a-InGaO (In:Ga = 1:2), hydroxyl's H at interstitial H (charge -1; with two electrons trapped on metals)
functional: HSE06 on r²SCAN geometries
remark: such values missed their lab check, which had only other elements; a learned potential made the glass; some sites may ionize in a larger cell; some sites aren't minima in HSE06; most sites include a lasting rearrangement of the glass; most sites are probably less stable than at charge +1
²H nuclear quadrupole coupling constant C_Q for H on O coordinated to 2 In and 1 Ga (mean absolute value, 4 sites): 0.231 MHz
²H nuclear quadrupole coupling constant C_Q for H on O coordinated to 1 In and 1 Ga (mean absolute value, 11 sites): 0.250 MHz
²H nuclear quadrupole coupling constant C_Q for H on O coordinated to 1 In and 2 Ga (mean absolute value, 7 sites): 0.221 MHz

a-InGaO (In:Ga = 3:1), H on metal at an O vacancy holding one H (charge +1)
functional: r2SCAN
remark: such values missed their lab check, which had only other elements; a learned potential made the glass; some sites aren't minima in HSE06; some sites include a lasting rearrangement of the glass
²H quadrupole coupling constant magnitude C_Q averaged over the 6 sites where the ²H bonds to 1 In and 1 Ga: 0.066 MHz

Ga2O3 in the amorphous phase, hydroxyl's H at an O vacancy holding two H (charge +2)
functional: r2SCAN
remark: such values missed their lab check, which had only other elements; a learned potential made the glass
²H nuclear quadrupole coupling constant C_Q (mean absolute value, 8 sites): 0.205 MHz
lowest absolute value of C_Q(²H) across 8 sites: 0.127 MHz
²H C_Q magnitude (max. of 8 sites): 0.263 MHz
standard deviation (1σ) of the magnitude of the ²H quadrupolar coupling constant C_Q over 8 sites: 0.049 MHz

amorphous phase of In-Ga-Zn-O with 5:1:3 cation stoichiometry, H on metal at an O vacancy holding one H (charge +1)
functional: LAK on r²SCAN geometries
remark: such values missed their lab check, which had only other elements; a learned potential made the glass; some sites aren't minima in HSE06; some sites include a lasting rearrangement of the glass
²H quadrupole coupling constant magnitude C_Q averaged over the 3 sites where the ²H bonds to 1 In and 1 Zn: 0.058 MHz

amorphous In-Ga-Zn oxide (In:Ga:Zn = 2:3:1), hydroxyl's H at interstitial H (charge +1)
functional: HSE06 on r²SCAN geometries
remark: such values missed their lab check, which had only other elements; a learned potential made the glass; some sites aren't minima in HSE06; some sites include a lasting rearrangement of the glass
²H nuclear quadrupole coupling constant C_Q (mean absolute value, 34 sites): 0.240 MHz
lowest absolute value of C_Q(²H) across 34 sites: 0.143 MHz
²H C_Q magnitude (max. of 34 sites): 0.286 MHz
standard deviation (1σ) of the magnitude of the ²H quadrupolar coupling constant C_Q over 34 sites: 0.038 MHz
mean absolute value of C_Q(H-2) over the 4 sites where its O neighbour is bonded to 2 Ga: 0.253 MHz
²H nuclear quadrupole coupling constant C_Q for H on O coordinated to 2 In and 1 Zn (mean absolute value, 3 sites): 0.233 MHz

amorphous In-Zn oxide (In:Zn = 5:1), H on metal at an O vacancy holding one H (charge +1)
functional: LAK on r²SCAN geometries
remark: such values missed their lab check, which had only other elements; a learned potential made the glass; some sites include a lasting rearrangement of the glass
²H nuclear quadrupole coupling constant C_Q (mean absolute value, 21 sites): 0.048 MHz
lowest absolute value of C_Q(²H) across 21 sites: 0.014 MHz
²H C_Q magnitude (max. of 21 sites): 0.081 MHz
standard deviation (1σ) of the magnitude of the ²H quadrupolar coupling constant C_Q over 21 sites: 0.014 MHz
mean abs(C_Q) of ²H over 10 sites coordinated by 2 In: 0.050 MHz
mean abs(C_Q) of ²H over 4 sites coordinated by 3 In: 0.045 MHz

amorphous phase of In-Ga-Zn-O with 3:2:1 cation stoichiometry, hydroxyl's H at interstitial H (charge +1)
functional: HSE06 on r²SCAN geometries
remark: such values missed their lab check, which had only other elements; a learned potential made the glass; some sites include a lasting rearrangement of the glass
²H nuclear quadrupole coupling constant C_Q (mean absolute value, 32 sites): 0.234 MHz
lowest absolute value of C_Q(²H) across 32 sites: 0.136 MHz
²H C_Q magnitude (max. of 32 sites): 0.291 MHz
standard deviation (1σ) of the magnitude of the ²H quadrupolar coupling constant C_Q over 32 sites: 0.039 MHz
²H nuclear quadrupole coupling constant C_Q for H on O coordinated to 1 Ga and 1 Zn (mean absolute value, 3 sites): 0.256 MHz
mean absolute value of C_Q(H-2) over the 4 sites where its O neighbour is bonded to 2 In: 0.235 MHz

a-InZnO (In:Zn = 1:1), H on metal at an O vacancy holding one H (charge +1)
functional: HSE06 on r²SCAN geometries
remark: such values missed their lab check, which had only other elements; a learned potential made the glass; some sites aren't minima in HSE06; some sites include a lasting rearrangement of the glass
²H nuclear quadrupole coupling constant C_Q (mean absolute value, 21 sites): 0.049 MHz
lowest absolute value of C_Q(²H) across 21 sites: 0.027 MHz
²H C_Q magnitude (max. of 21 sites): 0.073 MHz
standard deviation (1σ) of the magnitude of the ²H quadrupolar coupling constant C_Q over 21 sites: 0.012 MHz
mean abs(C_Q) of ²H over 5 sites coordinated by 2 In: 0.053 MHz
²H quadrupole coupling constant magnitude C_Q averaged over the 3 sites where the ²H bonds to 2 In and 1 Zn: 0.042 MHz

amorphous In-Ga oxide (In:Ga = 1:1), hydroxyl's H at interstitial H (charge +1)
functional: HSE06 on r²SCAN geometries
remark: such values missed their lab check, which had only other elements; a learned potential made the glass; some sites include a lasting rearrangement of the glass
mean absolute value of C_Q(H-2) over the 5 sites where its O neighbour is bonded to 3 In: 0.235 MHz
²H nuclear quadrupole coupling constant C_Q for H on O coordinated to 1 In and 1 Ga (mean absolute value, 9 sites): 0.213 MHz

amorphous In-Ga-Zn oxide (In:Ga:Zn = 1:1:2), H on metal at an O vacancy holding one H (charge +1)
functional: LAK on r²SCAN geometries
remark: such values missed their lab check, which had only other elements; a learned potential made the glass; some sites include a lasting rearrangement of the glass
mean abs(C_Q) of ²H over 4 sites coordinated by 2 Zn: 0.050 MHz

a-GaZnO (Ga:Zn = 1:2), hydroxyl's H at interstitial H (charge -1; with two electrons trapped on metals)
functional: LAK on r²SCAN geometries
remark: such values missed their lab check, which had only other elements; a learned potential made the glass; some sites may ionize in a larger cell; some sites aren't minima in HSE06; most sites include a lasting rearrangement of the glass; most sites are probably less stable than at charge +1
²H nuclear quadrupole coupling constant C_Q for H on O coordinated to 1 Ga and 2 Zn (mean absolute value, 10 sites): 0.216 MHz
mean absolute value of C_Q(H-2) over the 6 sites where its O neighbour is bonded to 2 Zn: 0.272 MHz
mean absolute value of C_Q(H-2) over the 8 sites where its O neighbour is bonded to 3 Zn: 0.238 MHz

amorphous InGaZnO4 of low density (5.24 g/cm³), H on metal at an O vacancy holding two H (charge 0)
functional: LAK on r²SCAN geometries
remark: such values missed their lab check, which had only other elements; a learned potential made the glass; some sites include a lasting rearrangement of the glass
²H nuclear quadrupole coupling constant C_Q (mean absolute value, 18 sites): 0.068 MHz
lowest absolute value of C_Q(²H) across 18 sites: 0.034 MHz
²H C_Q magnitude (max. of 18 sites): 0.088 MHz
standard deviation (1σ) of the magnitude of the ²H quadrupolar coupling constant C_Q over 18 sites: 0.014 MHz
²H quadrupole coupling constant magnitude C_Q averaged over the 5 sites where the ²H bonds to 1 Ga and 1 Zn: 0.076 MHz
²H quadrupole coupling constant magnitude C_Q averaged over the 3 sites where the ²H bonds to 1 In and 1 Zn: 0.068 MHz

amorphous In-Ga-Zn oxide (In:Ga:Zn = 1:1:4), H on metal at interstitial H (charge -1)
functional: HSE06 on r²SCAN geometries
remark: such values missed their lab check, which had only other elements; a learned potential made the glass; some sites include a lasting rearrangement of the glass; most sites probably have a lower form
²H nuclear quadrupole coupling constant C_Q (mean absolute value, 24 sites): 0.059 MHz
lowest absolute value of C_Q(²H) across 24 sites: 0.031 MHz
²H C_Q magnitude (max. of 24 sites): 0.084 MHz
standard deviation (1σ) of the magnitude of the ²H quadrupolar coupling constant C_Q over 24 sites: 0.016 MHz
²H quadrupole coupling constant magnitude C_Q averaged over the 4 sites where the ²H bonds to 1 In and 1 Zn: 0.060 MHz
mean abs(C_Q) of ²H over 9 sites coordinated by 2 Zn: 0.057 MHz